Simulation summary

COS on the bare rhodium (111) surface, molecular adsorbate, areal density 1.01 nm⁻² | vdW-DF2 (remark: at best metastable, as a reacted form is lower in r2SCAN+rVV10) | shortest S(adsorbate)-Rh(surface) bond length: 2.53 Å